Simulation summary

crystal; case; method; remark; adsorption energy for molecular (undissociated) adsorption, negative if favourable [eV]
a-Si3N4 with 4.3 NH2/nm² and 4.3 NH/nm²; "HfCl4 adsorbed on a full inhibitor layer of HCOOH (bound by HCOOH + NH2* → CHO2* + NH3; 4.3 per nm²), 1.16 nm² supercell"; r²SCAN+rVV10; "not checked against measurements; one patch of a glass that a learned potential made; the slab has a lower form"; -1.64
non-crystalline Al2O3 with 7.2 surface OH groups per square nanometer; "Mo(CO)6 adsorbed on a full inhibitor layer of benzenethiol (bound by PhSH + OH* → C6H5S* + H2O; 2.7 per nm²), less one molecule per cell,, 1.11 nm² supercell"; HSE06-D3(BJ)//r²SCAN+rVV10; "not checked against measurements; a better pose may have been missed; one patch of a glass that a learned potential made; the slab has a lower form"; -0.73
non-crystalline SiO2 with 4.1 surface OH groups per square nanometer; "H2 adsorbed on a full inhibitor layer of trimethoxy(phenyl)silane (bound by SiPh(OMe)3 + H* → SiC8H11O2* + CH4O; 2.1 per nm²), 1.45 nm² supercell"; HSE06-D3(BJ)//r²SCAN+rVV10; "r2SCAN+rVV10 missed its lab check on layers' densities and losses; one patch of a glass that a learned potential made; the slab has a lower form"; -0.06
bare copper(111); "HfCl4 adsorbed on a full inhibitor layer of diethyl sulfide (bound by Et2S → C4H9S* + ½ H2; 2.7 per nm²), 1.48 nm² supercell"; rev-vdW-DF2//r²SCAN+rVV10; "not checked against measurements; the inhibitors move aside, over an unknown barrier"; -0.70
bare ruthenium(0001); "trichloro(cyclopentadienyl)hafnium adsorbed on a full inhibitor layer of butanethiol (bound by BuSH → C4H9S* + ½ H2; 5.7 per nm²), less one molecule per cell,, 1.57 nm² supercell"; rev-vdW-DF2//r²SCAN+rVV10; not checked against measurements; -0.46
bare TiN(100); "MoO2Cl2 adsorbed on a full inhibitor layer of thiophene (bound by thiophene → C4H3S* + ½ H2; 3.9 per nm²), less one molecule per cell,, 1.78 nm² cell"; r²SCAN+rVV10; "not checked against measurements; its electronic state is in doubt"; -4.29
bare tungsten(110); "Hf(NO3)4 adsorbed on a full inhibitor layer of acetic acid (bound by AcOH → C2H3O2* + ½ H2; 7.4 per nm²), 1.48 nm² supercell"; rev-vdW-DF2//r²SCAN+rVV10; "not checked against measurements; its electronic state is in doubt; the adsorbed precursor is ionized, so this holds only at about one per cell"; -0.89
non-crystalline HfO2 with 6.7 surface OH groups per square nanometer; methoxo(methyl)bis(methylcyclopentadienyl)hafnium adsorbed, 1.19 nm² supercell; r²SCAN+rVV10; "not checked against measurements; one patch of a glass that a learned potential made"; -1.56
bare molybdenum(110); "bis(ethylbenzene)molybdenum adsorbed on a full inhibitor layer of bis(dimethylamino)dimethylsilane (bound by SiMe2(NMe2)2 → SiC6H17N2* + ½ H2; 2.0 per nm²), 1.54 nm² supercell"; r²SCAN+rVV10; "not checked against measurements; a structure isn't fully relaxed"; -0.87